{"formula": "CsPdF4", "sg": "C2/c", "case": "(111) surface", "xc": "DFT-r2SCAN", "remark": "may be polar", "γ_surf [J m⁻²]": 0.32}
{"formula": "Mn3Ir2Al", "sg": "Fd-3m", "case": "(311) slab", "xc": "DFT-r2SCAN", "γ_surf [J m⁻²]": 1.92}
{"formula": "Co2NbSn", "sg": "I4/mmm", "case": "(301) surface", "xc": "DFT-PBEsol", "γ_surf [J m⁻²]": 1.86}
{"formula": "Cs2SiAs2", "sg": "Ibam", "case": "(010) surface", "xc": "DFT-r2SCAN", "γ_surf [J m⁻²]": 0.13}
{"formula": "Mo2O3", "sg": "P4/mbm", "case": "(110) slab", "xc": "DFT-r2SCAN", "γ_surf [J m⁻²]": 0.50}
{"formula": "Mg2Fe6Ni6As7", "sg": "P-6", "case": "(11-21) surface", "xc": "DFT-r2SCAN", "γ_surf [J m⁻²]": 0.97}
{"formula": "CoIr2", "sg": "P63mc", "case": "(0001) slab", "xc": "DFT-r2SCAN", "γ_surf [J m⁻²]": 1.84}
{"formula": "CuAu-type NiPt", "case": "(110) slab", "xc": "DFT-r2SCAN", "γ_surf [J m⁻²]": 1.60}
{"formula": "VTe2", "sg": "P-3m1", "case": "(0001) slab", "xc": "r2SCAN+rVV10", "γ_surf [J m⁻²]": 0.20}
{"formula": "Fe6CN3", "sg": "P1", "case": "(11-1) slab", "xc": "DFT-r2SCAN", "γ_surf [J m⁻²]": 0.74}
{"formula": "Sr2AgCdSnBi", "sg": "P3m1", "case": "(01-13) slab", "xc": "r2SCAN+rVV10", "γ_surf [J m⁻²]": 0.82}
{"formula": "Ba2ZnAs2", "sg": "Ibam", "case": "(100) slab", "xc": "DFT-r2SCAN", "γ_surf [J m⁻²]": 0.36}
{"formula": "ordered Hg0.25Zn0.75Se", "sg": "I-42m", "case": "(103) slab", "xc": "r2SCAN+rVV10", "γ_surf [J m⁻²]": 0.62}
{"formula": "CsSi", "sg": "I41/acd", "case": "(100) slab", "xc": "DFT-r2SCAN", "remark": "may be polar", "γ_surf [J m⁻²]": 0.26}
{"formula": "NaCaBiO4", "sg": "Imma", "case": "(110) slab", "xc": "DFT-r2SCAN", "γ_surf [J m⁻²]": 0.66}
{"formula": "Ni6Ga3GeAs2", "sg": "Pmn21", "case": "(100) slab, non-spin-polarized", "xc": "DFT-r2SCAN", "γ_surf [J m⁻²]": 1.45}